DFT results

[r2SCAN] Ga1 In5 N6 (P2), substitutional Zn impurity at the In site (site 2 of 3), 1 in 10: length of lattice vector a = 4.894 angstrom, unit-cell edge length b = 4.897 angstrom, c-axis length = 7.695 angstrom, ⟨dNN⟩ (dopant site, 4-fold coordination) = 2.076 angstrom, relative variation of the volume per atom = -1.979 %
[PBEsol] Hf2NbMn8Al (P3m1), Sc substituting for Hf (next to 3 Al, 12 Mn and 1 Nb), 1 in 6: length of lattice vector a = 4.757 angstrom, c-axis length = 7.864 angstrom, ⟨dNN⟩ (dopant site, 16-fold coordination) = 2.819 angstrom, relative variation of the volume per atom = -0.113 %
[r2SCAN] Cu1 La2 Pt4 Si3 (C222), substitutional As impurity at the Si site (5-fold site), 1 in 9: length of lattice vector a = 6.041 angstrom, unit-cell edge length b = 6.154 angstrom, c-axis length = 9.915 angstrom, ⟨dNN⟩ (dopant site, 5-fold coordination) = 2.629 angstrom, relative variation of the volume per atom = 0.752 %
[r2SCAN] Ti2Co (Fd-3m), Nb substituting for Ti (6-fold site), 1 in 16: length of lattice vector a = 11.20 angstrom, ⟨dNN⟩ (dopant site, 6-fold coordination) = 2.511 angstrom, relative variation of the volume per atom = 0.868 %